Calculated properties

We ran r2SCAN meta-GGA on monoclinic Ni7Ti3 [C2/m, #12] and found that its plasma energy ħω_p is 2.27 eV, its v_F,rms is 1.95 ×10⁵ m/s, its bulk resistivity × electron mean free path is 23.6 ×10⁻¹⁶ Ω m², its minimum unscreened plasma frequency is 1.12 eV, its maximum Drude plasma frequency is 2.78 eV and its resistivity–mean free path product along the best axis is 15.4 ×10⁻¹⁶ Ω m².
When YSc12Zr5 [C2/m] is calculated with r2SCAN meta-GGA, the Bader volume averaged over Y sites is 21.1 Å3, the Bader volume averaged over Sc sites is 20.5 Å3 and the Bader volume averaged over Zr sites is 35.9 Å3.
When KPuSnF6 [P3] is calculated with r²SCAN+U, the Sn 5s PDOS per atom integrated over occupied states is 1.7, the normalized first moment of the occupied Sn 5s projected density of states about the VBM is -4.78 eV, the Sn 5p PDOS per atom integrated over occupied states is 0.8, the normalized first moment of the occupied Sn 5p projected density of states about the VBM is -5.75 eV, the F 2p PDOS per atom integrated over occupied states is 5.6 and the normalized first moment of the occupied F 2p projected density of states about the VBM is -5.45 eV.
When orthorhombic W14NbZr [Cmmm, #65] is calculated with r2SCAN meta-GGA, the plasma energy ħω_p is 6.24 eV, the v_F,rms is 8.14 ×10⁵ m/s, the bulk resistivity × electron mean free path is 11.3 ×10⁻¹⁶ Ω m², the minimum unscreened plasma frequency is 6.12 eV, the maximum Drude plasma frequency is 6.34 eV and the resistivity–mean free path product along the best axis is 10.8 ×10⁻¹⁶ Ω m².